According to r2SCAN+rVV10, the reaction HfCl4 → HfCl3* + Cl* at a full inhibitor layer of thiophene (bound by thiophene → C4H4S*; 2.5 per nm²) on pristine Ru(0001) (1.57 nm² cell) (remark: an unconfirmed saddle) has a reacting Hf-Cl distance at the transition state of 3.16 Å, a reacting Hf-Ru distance at the transition state of 3.03 Å and a reacting Cl-Ru distance at the transition state of 2.90 Å.
According to r2SCAN+rVV10, the reaction HfCl4 → HfCl3* + Cl* at a full inhibitor layer of benzenethiol (bound by PhSH → C6H5* + S* + ½ H2; 2.0 per nm²) on pristine W(110) (1.48 nm² cell) has a reacting Hf-Cl distance at the transition state of 3.38 Å and a reacting Cl-W distance at the transition state of 2.44 Å.